[HSE06 on r2SCAN geometries] a-InGaZnO₄ (cooling rate 3 K/ps), Zn atom (bonded to 4 O; to 5 O without the defect; 2.46 Å from the defect) at an O vacancy holding two H (charge 0; as two H on metals; the missing O was bonded to 1 In, 1 Ga and 2 Zn; nearest metals Ga at 1.9 Å, Zn at 2.2 Å, In at 2.4 Å, Zn at 2.5 Å and Ga at 3.5 Å) (remark: such values missed their lab check; a learned potential made the glass): electric quadrupole interaction constant C_Q(⁶⁷Zn) = -37.8 MHz
[ωB97M-V//r2SCAN+rVV10] amorphous TiO2 with 4.1 OH per nm², reaction C5H7O2* + H* → Hacac at a full inhibitor layer of acetylacetone (enol) (bound by Hacac + OH* → C5H7O2* + H2O; 2.0 per nm²), 1.46 nm² cell (remark: r2SCAN+rVV10 missed its lab check on layers' densities and losses; a higher saddle may lie on the way; one patch of a glass that a learned potential made): activation energy (E_act) = 0.49 eV
[dielectric-dependent range-separated hybrid r2SCAN] neighbouring pair of Se vacancies, one in the top and one in the bottom Se sublayer, in free-standing monolayer 1T-PtSe₂ (remark: such values missed their lab check): (+1/0) thermodynamic transition level above the valence band edge = 0.72 eV, (+1/0) thermodynamic transition level below the conduction band edge = 1.75 eV, CTL (+1/0) w.r.t. vacuum = -5.72 eV, (0/-1) thermodynamic transition level above the valence band edge = 1.66 eV, (0/-1) thermodynamic transition level below the conduction band edge = 0.81 eV, CTL (0/-1) w.r.t. vacuum = -4.78 eV
[HSE06-D3(BJ)//r2SCAN+rVV10 with a CCSD(T) cluster correction] hydrogen-covered silicon (001)-2×1 surface containing nonrebonded SB steps, reaction SnCl4(g) + H* → SnCl3* + HCl(g) (exchange with a surface group; the two bonds swap partners) at a surface Si atom at a step's edge, 4.73 nm² surface cell (remark: not checked against measurements): activation energy from the adsorbed state = 1.99 eV, E_TS relative to separated reactants = 1.52 eV, ΔE‡_rev (adsorbed products) = 1.94 eV, E_a,overall incl. desorption (largest energy increase from any state to a later one) = 1.99 eV